DFT results

Calculations on the band of the O-H stretch of weakly hydrogen-bonded OH bonded to Si (the higher in wavenumber of 2 such; one mode per cell) at the reacting site before the step O-HfBr3* + NH3 → O-HfBr2(NH2)* + HBr (earlier: HfBr4 binds at O-H and loses Br as HBr) on Q³ α-cristobalite SiO2(101) surface (4.9 SiOH nm⁻²) (lateral cell size 1.6 nm²) with r²SCAN+rVV10 yield an average length of the stretching bonds of 0.963 Å, a Cartesian harmonic force constant k coupling the two atoms along their bond of 49.3 eV/Å² and a H···O hydrogen bond distance of 2.47 Å.
Calculations on the band of the Ir-C stretch of CH2 bonded to C and Ir (one mode per cell) at the reacting site after the step ZnEt2 → ZnEt* + Et* on clean Ir(111) (lateral cell size 1.0 nm²) with r²SCAN+rVV10 (remark: the product may have lower forms) yield an average length of the stretching bonds of 2.128 Å.
Calculations on the band of the symmetric C-H stretch of CH3 bonded to Si (one mode per cell) at the reacting site after the step SiH3CH3(g) → SiH3* + CH3* (at two bonded surface atoms (bare Si and bare Si)) on H-terminated Si(110) (apart from the reaction site) (lateral cell size 1.3 nm²) with rev-vdW-DF2 (remark: the product may have lower forms) yield an average length of the stretching bonds of 1.102 Å.
Calculations on the band of the symmetric C-H stretch of CH3 bonded to Si (3 modes per cell) at the reacting site after the step O-H* + SiMe3(NMe2) → O-SiMe3* + HNMe2 on hydroxylated α-Al2O3(1-102), with 4.1 terminal OH and 4.1 bridging OH per nm² (1.2 nm² cell) with r²SCAN+rVV10 (remark: the product may have lower forms) yield an average length of the stretching bonds of 1.096 Å and a Cartesian harmonic force constant k coupling the two atoms along their bond of 29.5 eV/Å².
With GGA-PBEsol, we obtain for the band of the Hf-O stretch of O bonded to Hf and Si (mixed with the antisymmetric Hf-O stretch of O bonded to three Hf and Si; Si-O stretch of O bonded to three Hf and Si; one mode per cell) at the reacting site after the step O-H* + Si(nPr)Cl3 → O-Si(nPr)Cl2* + HCl on HfO2(-111) (monoclinic, hydroxylated, terminal OH 2.3/nm², bridging OH 2.3/nm²) (lateral cell size 1.3 nm²) (remark: the product may have lower forms) an average length of the stretching bonds of 2.059 Å.
With GGA-PBEsol, we obtain for the band of the symmetric Mo-Si stretch of SiH bonded to three Mo (one mode per cell) at the reacting site after the step SiH4 → SiH3* + H* on clean Mo(110) (lateral cell size 1.1 nm²) (remark: the product may have lower forms) an average length of the stretching bonds of 2.528 Å.
With rev-vdW-DF2, we obtain for the band of the antisymmetric Ti-N stretch of N bonded to Hf and five Ti (one mode per cell) at the reacting site after the step HfCl4 → HfCl3* + Cl* on TiN(100) (bare) (lateral cell size 1.2 nm²) (remark: the product may have lower forms) an average length of the stretching bonds of 2.218 Å.
With GGA-PBEsol, we obtain for the band of the antisymmetric Ga-N stretch of N bonded to three Ga and Hf (mixed with the motion of the slab's own bonds; Ga-N stretch of N bonded to three Ga and Hf; the 2nd highest in wavenumber of 3 such; 2 modes per cell) at the reacting site after the step HfCl4 → HfCl3* + Cl* on GaN(10-10) (bare) (lateral cell size 1.0 nm²) (remark: the product may have lower forms) an average length of the stretching bonds of 1.971 Å.
Calculations on the band of the symmetric C-H stretch of CH3 bonded to Al (2 modes per cell) at the reacting site before the step O-H* + O-AlMe2* → (O)2AlMe* + CH4 (earlier: AlMe3 monomer binds at O-H and loses Me as CH4) on a-InGaZnO4 (6.9 OH/nm²) (lateral cell size 1.2 nm²) with r²SCAN+rVV10 (remark: one small patch, and a learned potential made the glass) yield an average length of the stretching bonds of 1.098 Å.
Calculations on the band of the symmetric S-H stretch of hydrogen-bonded SH2 bonded to Zn (one mode per cell) at the reacting site after the step S-H* + MoO2Cl2 → S-MoO2Cl* + HCl on zincblende ZnS(110) surface with one H2S adsorbed per surface Zn atom and 1/3 of the molecules dissociated to SH + H (lateral cell size 1.2 nm²) with GGA-PBEsol (remark: the product may have lower forms) yield an average length of the stretching bonds of 1.400 Å.
With HSE06-D3(BJ), we obtain for the band of the N-H stretch of weakly hydrogen-bonded NH bonded to Ru and Si (one mode per cell) at the reacting site after the step N-H* + RuCp2 → N-Ru(C5H5)* + CpH on β-Si3N4(0001) with 6.0 NH2 and 6.0 NH per nm² (1.5 nm² cell) (remark: the product may have lower forms) an average length of the stretching bonds of 1.008 Å.
With r²SCAN+rVV10, we obtain for the band of the Zn-C stretch of CH2 bonded to C and Zn (one mode per cell) at the reacting site after the step ZnEt2 → ZnEt* + Et* on clean Ru(0001) (lateral cell size 1.0 nm²) (remark: the product may have lower forms) an average length of the stretching bonds of 1.961 Å and a Cartesian harmonic force constant k coupling the two atoms along their bond of 9.2 eV/Å².